Computed values

According to r2SCAN+rVV10, Ba3 Pd2 Sb3 in Cmcm has a mean atoms-in-molecules (AIM) basin volume for Ba of 28.7 Å^3, a mean atoms-in-molecules (AIM) basin volume for Pd of 26.9 Å^3 and a mean atoms-in-molecules (AIM) basin volume for Sb of 37.4 Å^3.
At the r2SCAN level, Ga2 Sn1 Zr5 in I4/mcm shows a mean atoms-in-molecules (AIM) basin volume for Zr of 18.4 Å^3, a mean atoms-in-molecules (AIM) basin volume for Ga of 23.4 Å^3 and a mean atoms-in-molecules (AIM) basin volume for Sn of 31.7 Å^3.
According to r2SCAN, WFePt6 in C2/m has a mean atoms-in-molecules (AIM) basin volume for W of 12.4 Å^3, a mean atoms-in-molecules (AIM) basin volume for Fe of 9.9 Å^3 and a mean atoms-in-molecules (AIM) basin volume for Pt of 16.3 Å^3.
According to r2SCAN, cesium neodymium tetraphosphate in P2<sub>1</sub>/c has a mean atoms-in-molecules (AIM) basin volume for Cs of 35.7 Å^3, a mean atoms-in-molecules (AIM) basin volume for Nd of 15.9 Å^3, a mean atoms-in-molecules (AIM) basin volume for P of 2.9 Å^3 and a mean atoms-in-molecules (AIM) basin volume for O of 16.0 Å^3.